Simulation summary

According to HSE06, the nitrogen–fluorine complex (N$_{O}$–F$_{O}$) in sapphire (aluminium oxide) (energetically preferred configuration in each charge state) (remark: not checked against measurements) has a lowest principal value of the elastic dipole (positive if it expands the crystal) (charge 0) of 3.7 eV, a middle principal value of the elastic dipole (positive if it expands the crystal) (charge 0) of 6.8 eV and a highest principal value of the elastic dipole (positive if it expands the crystal) (charge 0) of 8.6 eV.
At the r²SCAN level, a silicon dopant on a gallium site (Si$_{Ga}$) in wurtzite gallium(III) nitride in P6$_{3}$mc (energetically preferred configuration in each charge state) (remark: not checked against measurements) shows a lowest principal value of the elastic dipole (positive if it expands the crystal) (charge +1, Fermi level at the valence band top) of -7.9 eV, a middle principal value of the elastic dipole (positive if it expands the crystal) (charge +1, Fermi level at the valence band top) of -4.9 eV and a highest principal value of the elastic dipole (positive if it expands the crystal) (charge +1, Fermi level at the valence band top) of -4.9 eV.
According to HSE06, the vacancy–magnesium complex (V$_{O}$–Mg$_{Hf}$) in ferroelectric orthorhombic hafnium dioxide (energetically preferred configuration in each charge state) (remark: not checked against measurements) has a lowest principal value of the elastic dipole (positive if it expands the crystal) (charge -2, Fermi level at the valence band top) of -5.1 eV, a middle principal value of the elastic dipole (positive if it expands the crystal) (charge -2, Fermi level at the valence band top) of -1.9 eV and a highest principal value of the elastic dipole (positive if it expands the crystal) (charge -2, Fermi level at the valence band top) of 4.2 eV.
At the r²SCAN level, an interstitial sodium atom (Na$_{i}$) in IGZO in P2/m (ordered cation arrangement, most stable configuration along its hopping path) (remark: a rival form or path lies close; not checked against measurements) shows a lowest principal value of the elastic dipole (positive if it expands the crystal) (charge +1, Fermi level at the valence band top) of 9.2 eV, a middle principal value of the elastic dipole (positive if it expands the crystal) (charge +1, Fermi level at the valence band top) of 10.6 eV and a highest principal value of the elastic dipole (positive if it expands the crystal) (charge +1, Fermi level at the valence band top) of 13.7 eV.